With r²SCAN+D3(BJ), we obtain for a 2D sheet of MoTe₄Br (P-1, #2) (number of layers: 2) a valence band maximum below the vacuum level of 5.13 eV.

With optB88-vdW, we obtain for Ta substituting for Nb (next to 4 S and 2 Se) in NbWSSe3 (Pmm2) (1 in 4) (remark: doubtful: it includes the strain energy of another functional's geometry) a substitution energy of -0.05 eV.

With PBEsol, we obtain for neutral V_{Al} in alpha-AlF₃ (R-3c, #167) (supercell size: 32 atoms) a mean outward displacement of first-shell atoms from the defect site of -0.068 Å and a maximum host-atom displacement of 0.262 Å.

Calculations on a 2D sheet of 1T-PtSe₂ (P-3m1, #164) (number of layers: 2) with LDA yield an energy of cleavage of 0.41 J m-2.

With SevenNet-l3i5 (machine-learned potential), we obtain for Zn_{Al} in GaAlYLaO₆ (R3, #146) (1-in-4 replacement) a substitution energy of 5.46 eV.

Calculations on a (001) film of In (about 9 Å thick, with Au for the outermost In) with LDA (remark: doubtful) yield a mean density of states in a window of roughly ±0.2 eV centred on EF of 0.328 states/eV per atom.

Calculations on WSiC2 (P3m1) with PBEsol yield a bulk modulus of 234 GPa.

With r²SCAN, we obtain for ordered In₀.₅Al₀.₅N (11-20) (P3m1, #156) (thickness t = 8.3 Å) a mean nearest-neighbour distance of 1.943 Å, a height difference between the highest and lowest nuclei in the film of 7.300 Å and a min. internuclear distance of 1.765 Å.